Computed values

a single Cu adatom on W(211) by transition-state theory on r2SCAN+rVV10 with PBEsol's prefactor (remark: this method missed its lab check on barriers; the program warned about an electronic state; the slab's magnetism may be an artefact) => site-to-site jump frequency per path along the second-easiest direction at 25 °C 0.00039 s⁻¹, site-to-site jump frequency per path along the second-easiest direction at 100 °C 0.59 s⁻¹, site-to-site jump frequency per path along the second-easiest direction at 250 °C 2500 s⁻¹, site-to-site jump frequency per path along the second-easiest direction at 400 °C 250000 s⁻¹